DFT results

formula & functional & remark & result \\
\hline
Re on Mo's site beside O on S's site in free-standing monolayer 2H-MoS2 & hybrid DFT (HSE06) & a hybrid suits the metal reservoir poorly; a lower bound, as the guest's own compounds aren't counted; not checked against measurements & formation energy when neutral (Mo-rich, with Re from hcp Re and O from O2 gas) -0.47 eV; formation energy when neutral (S-rich, with Re from hcp Re and O from O2 gas) -1.93 eV \\
titanium atom replacing sulfur in a free-standing 2H-WS2 monolayer & r2SCAN+rVV10 & a lower bound, as the guest's own compounds aren't counted; not checked against measurements & formation energy when neutral (W-rich, with Ti from hcp Ti) 1.87 eV; formation energy when neutral (S-rich, with Ti from hcp Ti) 3.14 eV \\
V_Se–N_Se vacancy–substitution complex, coplanar, in isolated monolayer 2H-WSe2 & hybrid DFT (HSE06) & a lower bound, as the guest's own compounds aren't counted; not checked against measurements & formation energy when neutral (W-rich, with N from N2 gas) 2.53 eV; formation energy when neutral (Se-rich, with N from N2 gas) 4.48 eV \\
hydrogen atom replacing selenium in a free-standing 2H-MoSe2 monolayer & rev-vdW-DF2 & not checked against measurements & formation energy when neutral (from H2 gas and solid Se) 2.34 eV \\